Simulation summary

DFT-HSE06 gives an ultrathin sheet of CdI2-type SnSe2 (2-layer slab) a calculated minimum direct band gap of 1.595 eV. Experiment gives bulk SnSe2 (CdI2 type, P-3m1) a smallest direct gap of 1.97 eV (single crystal, 77 K, allowed direct transitions, optical absorption edge).

MACE-MPA-0+D3(BJ) (machine-learned potential) gives a neutral Mo vacancy (site 4 of 4) in Mo4SSe7 (space group P3m1) (36-atom cell, from the pure elements) an E_f of 4.27 eV.

DFT (LDA) gives a sheet of SnGeSb4Se8 (space group Cm) (2 layers) (remark: doubtful) a workfunction of 4.70 eV.

PBE0@PBE predicts that Sn2GeSiC2N8 (space group No. 6) has a calculated bandgap of 2.84 eV.

DFT-PBEsol gives a L10-ordered MnGa(101) slab (10.9 Å thick film) a density of states N(E) averaged over approximately EF ± 0.2 eV of 0.646 states/eV per atom, a spin polarisation in the vicinity of the Fermi level of -32.75 % and a maximum spin magnetic moment on a single atom of 3.124 Bohr magnetons.

DFT-PBE gives Ti2Co2SbAs (space group No. 115) (remark: doubtful) an orientationally averaged electronic relative permittivity εr,∞ of 20.21 and a mean long-wavelength refractive index of 4.495.

DFT-PBEsol predicts that a wurtzite GaP(10-10) slab (6.6 Å thick film) has an E_surf of 0.73 J/m². When GaP (zinc-blende, F-43m) is measured, the surface energy is 1.9 J/m² ((110) face).

PBE+D3(BJ) predicts that MoWReS6 (space group No. 8) has a mean atomic volume of 17.1 Å³ per atom.

DFT (LDA) gives Fe substituting for W (Fe_W) (site 1 of 2) in Zr2W2C3 (space group No. 160) (1 out of 8) (remark: doubtful: it includes the strain energy of another functional's geometry) an energy of substitution of 1.10 eV.

DFT-PBE predicts that As substituting for P (As_P) in TaNbP2 (space group No. 44) (dopant: As, 25%) has a density of states N(E) averaged over approximately EF ± 0.4 eV of 0.242 states/eV per atom.

DFT-PBEsol predicts that a β-NaS(11-20) slab (6.7 Å thick film) has a nearest-neighbor distance averaged over all atoms of 2.444 Å, a film thickness (nucleus to nucleus) of 4.450 Å and a closest atom–atom distance of 2.160 Å.

DFT-PBEsol predicts that Na substituting for K (Na_K) (16-fold site) in K3LiGe4 (space group No. 62) (1 out of 12) has an energy of substitution of 0.42 eV.

DFT-r2SCAN gives HgZn3Te4 (space group No. 8) a mean atomic volume of 30.2 Å³ per atom.

DFT-PBE predicts that a neutral missing Ge atom (v_Ge) (site 6 of 9) in Ge9Si (space group No. 8) (30 atoms per supercell) (remark: doubtful) has a cell spin magnetic moment of 0.216 Bohr magnetons and a maximum spin magnetic moment on a single atom of 0.012 Bohr magnetons.

MACE-MPA-0+D3(BJ) (machine-learned potential) gives MgSn5O6 (space group No. 6) a softest optical mode frequency at q = 0 (negative if unstable) of 52.00 1/cm.

DFT-r2SCAN gives a neutral missing Se atom (v_Se) in Th2N2Se (space group No. 139) (25 atoms per supercell) a mean outward NN displacement Δr around the defect of -0.013 Å and a maximum displacement of a host atom from its unrelaxed position of 0.059 Å.

PET-OMAD-S (machine-learned potential) predicts that CdGeN2 (space group No. 156) has an isotropic shear modulus μ (Hill approximation) of 50.11 GPa, a Young's modulus (Voigt–Reuss–Hill average) of 132.8 GPa, an elastic modulus C11 of 172.8 GPa, an elastic modulus C12 of 83.16 GPa, an elastic modulus C13 of 88.60 GPa and an elastic modulus C33 of 315.6 GPa.

r2SCAN+rVV10 gives a neutral W-on-Mo antisite (W_Mo) (site 1 of 2) in W2Mo2S5Se3 (space group No. 156) (36 atoms per supercell) a calculated largest gap near EF of 0.473 eV and a calculated energy gap between occupied and unoccupied states of 0.473 eV.

DFT-PBEsol gives Fe substituting for Ti (Fe_Ti) in Ti2ZrCN2 (space group No. 139) (1 out of 10) a unit-cell edge length a of 3.123 Å, a unit-cell parameter c of 12.94 Å, an average of the 6 shortest interatomic distances from the doping site of 2.244 Å and a relative change in mean atomic volume of 0.056 %.

DFT-PBEsol predicts that CaBe2Ge2-type LaNi2As2 has a mean atomic volume of 16.6 Å³ per atom.

WC gives Cs2AgInBrCl5 (space group No. 107) (remark: doubtful) a direction-averaged hole mass mh (harmonic mean) of 0.539 m_0.

DFT-PBE predicts that a TiNbMo2(010) slab (space group No. 44) (4.4 Å thick film) has a density of states N(E) averaged over approximately EF ± 0.2 eV of 1.291 states/eV per atom.

DFT-r2SCAN gives the (010) surface of IrNiGeSi (space group Pmc21) (17.8 Å film) (remark: doubtful) a density of states N(E) averaged over approximately EF ± 0.2 eV of 0.291 states/eV per atom.

PET-OMat-S (machine-learned potential) gives Ge substituting for Sn (Ge_Sn) in AgCu2Sn (space group No. 187) (1 out of 8) an energy of substitution of 0.23 eV.

DFT-HSE06 gives BaSrTi2O6 (space group No. 107) a calculated largest gap near EF of 3.272 eV and a calculated energy gap between occupied and unoccupied states of 3.272 eV. Experimentally, Ba0.5Sr0.5TiO3 (alloy, Pm-3m) has an optical gap of 3.2 eV (film, spin-coated at 8000 rpm on Si, annealed at 850 C, Tauc plot from reflectance).

DFT-PBEsol predicts that Mn3Fe3SbP2 (space group No. 174) (remark: doubtful: the cell and its end members may not have kept one structure) has a formation energy referenced to the P-62m phases of MnFeP and MnFeSb of -26.20 meV per atom.

DFT-PBE predicts that a LaMn2Ge2(101) slab (space group No. 139) (7.6 Å thick film) has a density of states N(E) averaged over approximately EF ± 0.2 eV of 0.741 states/eV per atom, a spin polarisation in the vicinity of the Fermi level of -10.55 % and a maximum spin magnetic moment on a single atom of 3.084 Bohr magnetons.

DFT-HSE06 predicts that Sc2GaAlO6 (space group No. 146) has a calculated bandgap of 6.22 eV.

DFT-PBE predicts that an InAlCTe(11-20) slab (space group No. 160) (5.8 Å thick film) (remark: doubtful: it includes the strain energy of another functional's geometry) has an E_surf of 0.73 J/m².

HSEsol predicts that an ultrathin sheet of PbHgSeTe (space group No. 186) (2-layer slab) (remark: doubtful: the step to a band edge, which was taken from another method's bands, may not hold here) has an electron affinity (EA) of 5.37 eV.

DFT-PBE predicts that the (10-10) surface of NiAs-type CrSe (space group P63/mmc) (13.1 Å film) (remark: not the ground state) has a nearest-neighbor distance averaged over all atoms of 2.636 Å, a film thickness (nucleus to nucleus) of 12.09 Å and a closest atom–atom distance of 2.623 Å.

DFT (LDA) predicts that a neutral Br-on-P antisite (Br_P) in TiPBr (space group No. 156) (relative to the pure elements, supercell of 27 atoms) (remark: doubtful: it includes the strain energy of another functional's geometry) has an E_f of -1.39 eV.